Simulation summary

CuCdAlTe$_3$ (Cm) by r2SCAN → G$_{VRH}$ 21.23 GPa, Young's modulus (Voigt–Reuss–Hill average) 55.69 GPa, ν$_H$ 0.312, v$_L$ (polycrystal) 3.779 km/s, transverse wave speed c$_T$ in a polycrystalline solid 1.976 km/s
Mo$_2$CrRuN$_4$ (P3m1) by SevenNet-0 (machine-learned potential) → G$_{VRH}$ 86.71 GPa, Young's modulus (Voigt–Reuss–Hill average) 239.9 GPa, single-crystal elastic constant C11 486.3 GPa, single-crystal elastic constant C12 296.2 GPa, single-crystal elastic constant C13 221.9 GPa, single-crystal elastic constant C33 634.0 GPa